Br6Tl2Zr [R-3, #148], scandium at the zirconium position (Sc_{Zr}), substitution level 1/4
functional: r2SCAN+rVV10
computed width of the largest electronic gap close to EF: 2.806 eV
computed gap between the highest occupied and lowest unoccupied levels: 0.000 eV

AgCl6Cs2In [I4/mmm, #139], sulfur at the chlorine position (S_{Cl}), substitution level 1/18
functional: DFT-LDA
remark: doubtful: it includes the strain energy of another functional's geometry
substitution energy: 2.70 eV

B2CoIrSc [I-4m2, #119], neutral iridium monovacancy (V_{Ir}), 25-atom cell, μi = μi(pure element)
functional: DFT (PBEsol)
formation enthalpy: 3.42 eV

Li4O5Te [P-1, #2], sulfur at the oxygen position (S_{O}) (site 5 of 5), substitution level 1/20
functional: PBEsol+D3(BJ)
remark: doubtful: it includes the strain energy of another functional's geometry
substitution energy: 3.42 eV

Br3Ca3Sb [Pm-3m, #221]
functional: mBEEF
E_onset (α = 10 μm⁻¹): 2.706 eV
reflectance R at λ = 589 nm: 16.31 %
real refractive index (589 nm): 2.355
imaginary refractive index (589 nm): 0.002
real refractive index (193 nm): 1.862
imaginary refractive index (193 nm): 0.589

As4Ca3Cu2Mn2 [P-3m1, #164], bismuth at the arsenic position (Bi_{As}) (3-fold site), substitution level 1/12
functional: PBEsol+DMFT
largest persistent d-electron local moment in the paramagnet: 3.917 Bohr magnetons
largest instantaneous d-shell magnetic moment: 4.012 Bohr magnetons

AuPd6Sn [P-6m2, #187]
functional: PET-MAD-S 1.6 (machine-learned potential)
E_f: -0.27 eV per atom

Al2Mn [Cmcm, #63]
functional: rMS-RPBEl
remark: not the ground state
mean density of states in a window of roughly ±0.4 eV centred on EF: 0.454 states/eV per atom
spin polarization near the Fermi level: -37.08 %
maximum site-projected spin moment: 2.347 Bohr magnetons

tetragonal HfO3Sr, iridium at the strontium position (Ir_{Sr}), substitution level 1/6
functional: SOGGA
total spin magnetic moment of the cell: 3 Bohr magnetons
maximum site-projected spin moment: 2.267 Bohr magnetons

C3GeSi3Sn [P3m1, #156], neutral silicon antisite on the germanium site (Si_{Ge}) (site 1 of 2), 48-atom cell, μi = μi(pure element)
functional: r2SCAN meta-GGA
formation enthalpy: -0.31 eV

C3HfTi5 [C2/m, #12]
functional: r2SCAN meta-GGA
mean density of states in a window of roughly ±0.4 eV centred on EF: 0.603 states/eV per atom

NiRhSi2 [P4mm, #99]
functional: HSE06 hybrid DFT
mean density of states in a window of roughly ±0.4 eV centred on EF: 0.254 states/eV per atom

Mn8N(111) surface [Fm-3m, #225], d_slab = 8.2 Å
functional: PBEsol+DMFT
largest persistent d-electron local moment in the paramagnet: 3.002 Bohr magnetons
largest instantaneous d-shell magnetic moment: 3.336 Bohr magnetons

Ga5In4Zn [P1, #1], cadmium at the gallium position (Cd_{Ga}) (site 1 of 5), substitution level 1/15
functional: DFT-LDA
mean density of states in a window of roughly ±0.4 eV centred on EF: 0.393 states/eV per atom

CaPPt3(100) surface [I4mm, #107], d_slab = 4.0 Å
functional: HSEsol+SOC
remark: doubtful: it includes the strain energy of another functional's geometry
surface formation energy: 1.32 J m⁻²

Te4Zr5 [I4/m, #87], iron at the zirconium position (Fe_{Zr}) (12-fold site), substitution level 1/15
functional: r2SCAN+rVV10
substitution energy: 1.35 eV

BaPdRhSb2(100) surface [P4/nmm, #129], d_slab = 9.4 Å
functional: HSE06 hybrid DFT
computed band gap: 0.00 eV

CsS2Yb [P63/mmc, #194], arsenic at the sulfur position (As_{S}), substitution level 1/16
functional: PET-OMat-S (machine-learned potential)
substitution energy: 3.02 eV

HfSSe9Sn4 [Cm, #8], two-dimensional crystal, 1L
functional: EV93
computed band gap: 0.66 eV

Hg2Mg2STe3 [Pm, #6]
functional: HSE06 hybrid DFT
remark: doubtful: it includes the strain energy of another functional's geometry
mixing enthalpy with respect to R3m Mg4STe3 and R3m Hg4STe3: 6.094 meV atom⁻¹

AlNb5 [Cmmm, #65]
functional: r2SCAN+SOC
mean density of states in a window of roughly ±0.2 eV centred on EF: 0.859 states/eV per atom

AlIn2N4Sc [P2/m, #10], germanium at the aluminum position (Ge_{Al}), substitution level 1/4
functional: HSE06 hybrid DFT
remark: doubtful: it includes the strain energy of another functional's geometry
substitution energy: 3.77 eV

VPd14Al [P4/mmm], neutral Pd vacancy (site 2 of 5), 32-atom cell
functional: r2SCAN meta-GGA
mean density of states in a window of roughly ±0.4 eV centred on EF: 1.095 states/eV per atom
spin polarization near the Fermi level: 21.60 %
total spin magnetic moment of the cell: 0.898 Bohr magnetons
maximum site-projected spin moment: 1.667 Bohr magnetons

BaSb2Th(11-20) surface [R-3m, #166], d_slab = 4.6 Å
functional: r2SCAN meta-GGA
E_vac − E_VBM: 4.13 eV